hydroxylated m-ZrO2(-111) with 4.5 × 10¹⁴ bridging OH/cm², reaction C4H12NOSi* + H* → C4H13NOSi at a full inhibitor layer of bis(dimethylamino)dimethylsilane (bound by SiMe2(NMe2)2 + H* → SiC4H12N* + C2H7N; 2.3 per nm²), A = 1.33 nm² per cell
functional: transition-state theory on rev-vdW-DF2//r2SCAN+rVV10
remark: r2SCAN+rVV10 missed its lab check on layers' densities and losses
activation energy of the forward reaction from the local Arrhenius slope at 250 °C: 0.57 eV
log10(k_f/s⁻¹) at 250 °C: 7.3
log10 of the reverse rate constant in s⁻¹ at 250 °C: 13.0
E_A (Arrhenius) for volatile product desorption at 250 °C: 1.42 eV
log10 k_des (k_des in s⁻¹) for the gaseous product at 250 °C: 6.6

Al0.67Sc0.33N in the wurtzite structure with 2.08% of its cations and 2.08% of its nitrogen atoms removed to form compensating vacancies, stress-free, one Al31Sc16N47 SQS, most favourable unconstrained ferroelectric reversal path identified in a cell of 48 f.u.
functional: DFT (PBEsol)
remark: not checked against measurements
ΔE_sw (switching barrier): 43.4 meV per formula unit

the aqueous conversion of [Fe(C2H6O2)(H2O)4]³⁺ (octahedral, sextet, ligand bound by 2 alcohol OH, protonated at coordinated alcohol O ×2) to [Fe(C2H6O2)(H2O)5]³⁺ (octahedral, sextet, ligand bound by 1 alcohol OH, protonated at alcohol O and coordinated alcohol O), balanced by liquid water; ligand, in any protonation state: ethylene glycol
functional: PBE0-D3(BJ)/SMD//B3LYP-D4 with no outer waters
remark: not checked against measurements
change in standard Gibbs free energy at 25 °C: -0.8 kJ mol⁻¹

reaction AlBr* + H* → Al* + HBr* on Al-terminated γ-TiAl(110)
functional: rev-vdW-DF2
remark: this method missed its lab check; only an estimate, as no saddle converged
reaction barrier referenced to the separately adsorbed reactants: 2.51 eV